Computed values

compound, case, method, remark, segregation energy at the preferred site with respect to the substitutional position in bulk Mo (negative = exothermic) [eV]
As at the bcc Mo Σ5 (310)[001] symmetric tilt GB, Γ = 1/0.78 atoms/nm², r2SCAN meta-GGA, this method missed its lab check, -1.01